Simulation summary

- orthorhombic Ba3MgSi2 in Ibam: r2SCAN r2SCAN gap without the coupling 0.25 eV
- trigonal Ra3CaU2O9 in P-3m1: r2SCAN+U nearest neighbours (U–O) 2.09 Å, nearest neighbours (Ca–O) 2.32 Å, nearest neighbours (Ra–O) 3.05 Å